First-principles data

We ran DFT (r2SCAN) on Zr4CuGaC2 (P-6m2) (on the lattice of Ti4CuGaC2) and found that its average distance from each atom to its closest neighbor is 2.304 Å and its mean bond length between the Zr site and its 3 nearest neighbours is 2.183 Å. When Ruddlesden-Popper Sr2TiO4 (I4/mmm) (+0.75% shear strain between [001] and [110]) is calculated with DFT (r2SCAN), the average distance from each atom to its closest neighbor is 2.113 Å, the smallest first-neighbour distance of titanium is 1.947 Å and the distance from titanium to the furthest atom in its first coordination sphere is 1.991 Å. We ran hybrid DFT (HSE06) on Ba2LaRuO6 (R-3) (+1.5% biaxial strain in the (0001) plane, other dimensions held) (remark: not the ground state) and found that its average distance from each atom to its closest neighbor is 2.176 Å, its smallest first-neighbour distance of barium is 2.824 Å and its distance from barium to the furthest atom in its first coordination sphere is 3.125 Å. We ran DFT (r2SCAN) on Hf3SiO8 (P-43m) (on the lattice of Hf3GeO8) and found that its average distance from each atom to its closest neighbor is 1.903 Å and its mean bond length between the Si site and its 4 nearest neighbours is 1.679 Å. We ran DFT (r2SCAN) on LaPtAl₃ intermetallic (I4mm, No. 107) (on the lattice of SrPtAl3) and found that its average distance from each atom to its closest neighbor is 2.648 Å and its mean bond length between the La site and its 16 nearest neighbours is 3.415 Å. We ran DFT (PBEsol) on Ba₃Sc₄O₉ (barium scandium oxide) (R3, No. 146) (on the lattice of Ba3Y4O9) and found that its average distance from each atom to its closest neighbor is 2.239 Å and its mean bond length between the Sc site and its 6 nearest neighbours is 2.241 Å. When Hf₈CN (Fm-3m, No. 225) (on the lattice of Ti8CN) is calculated with DFT (r2SCAN), the average distance from each atom to its closest neighbor is 2.263 Å and the avg. 1NN shell distance (Hf site) is 2.673 Å. We ran DFT (PBEsol) on Ba2As (I4/mmm) (+3% biaxial strain in the (100) plane, other dimensions held) and found that its average distance from each atom to its closest neighbor is 3.413 Å, its smallest first-neighbour distance of barium is 3.386 Å and its distance from barium to the furthest atom in its first coordination sphere is 3.648 Å. When Ga₂In₂PSb₃ (P3m1, No. 156) (on the lattice of In2Ga2AsSb3) is calculated with DFT (r2SCAN), the average distance from each atom to its closest neighbor is 2.672 Å and the mean bond length between the P site and its 4 nearest neighbours is 2.608 Å. When VNO (P2₁/c, No. 14) (on the lattice of NbNO) is calculated with DFT (PBEsol), the average distance from each atom to its closest neighbor is 1.786 Å and the mean bond length between the V site and its 7 nearest neighbours is 2.106 Å. We ran DFT (PBEsol) on hcp Co (P6₃/mmc, No. 194) (+1.5% shear strain between [1-100] and [0001]) and found that its average distance from each atom to its closest neighbor is 2.422 Å, its smallest first-neighbour distance of cobalt is 2.422 Å and its distance from cobalt to the furthest atom in its first coordination sphere is 2.458 Å. We ran DFT (r2SCAN) on D022 TaAl3 (I4/mmm) (-1.5% biaxial strain in the (100) plane, other dimensions held) and found that its average distance from each atom to its closest neighbor is 2.692 Å, its smallest first-neighbour distance of aluminum is 2.692 Å and its distance from aluminum to the furthest atom in its first coordination sphere is 2.840 Å. We ran DFT (r2SCAN) on KRbBr₂F₂ (Cmcm, No. 63) (+3% biaxial strain in the (100) plane, other dimensions held) and found that its average distance from each atom to its closest neighbor is 2.557 Å, its smallest first-neighbour distance of fluorine is 2.493 Å and its distance from fluorine to the furthest atom in its first coordination sphere is 2.888 Å. When LaPdAg₂ intermetallic (R3m, No. 160) (on the lattice of LaPdCu2) is calculated with DFT (r2SCAN), the average distance from each atom to its closest neighbor is 2.671 Å and the avg. 1NN shell distance (Ag site) is 2.777 Å. When Ba₂SnO₄ (barium tin oxide) (Pbam, No. 55) (on the lattice of Ba2PtO4) is calculated with hybrid DFT (HSE06), the average distance from each atom to its closest neighbor is 2.220 Å and the mean bond length between the Sn site and its 6 nearest neighbours is 2.121 Å. We ran DFT (r2SCAN) on BaCaZnBi2 (Cmc21) (+1.5% biaxial strain in the (001) plane, other dimensions held) and found that its average distance from each atom to its closest neighbor is 3.096 Å, its smallest first-neighbour distance of calcium is 3.255 Å and its distance from calcium to the furthest atom in its first coordination sphere is 3.313 Å.